G0W0 from HSE06 run on delafossite silver chromium dioxide (space group #166), start: HSE06 finished: G₀W₀(HSE06) fundamental gap = 3.44 eV, G0W0/HSE06 lowest spin-allowed direct bandgap = 3.81 eV, exchange splitting of the conduction band minimum from G0W0 on top of HSE06 = 0.00 eV, splitting between majority- and minority-spin valence band edges in HSE06-based G0W0 = 0.00 eV; vs experiment: band gap = 1.68 eV
DD-r2SCANH with spin-orbit coupling run on NaTl2RhF6 (space group #225) finished: difference between the lowest direct and fundamental band gaps (E_dir − E_g) in DD-r2SCANH = 0.00 eV
r2SCAN run on Ta4VAs3P2 (space group #194) finished: V/N = 17 A^3/atom
HSE06 run on LiBePO4 (space group Cc) finished: V/N = 10 A^3/atom